Simulation summary

Task: estimate the PBEsol on HSE06 geometries result for the vacancy-Si pair (V_Zn–Si_Zn) in wurtzite zinc oxide (space group P6_3mc, hexagonal) (charge +1, spin 1/2, about C1 symmetry, nucleus: O with 4 Zn at 1.96 to 1.99 Å, 3.01 Å from the atom with the most spin).
Answer: isotropic ¹⁷O hyperfine constant A_iso -1.49 MHz, ¹⁷O axial hyperfine parameter b with A∥ = a + 2b -7.51 MHz, oxygen-17 quadrupole coupling constant (QCC) -0.58 MHz and Voronoi spin population of the atom 0.044 electrons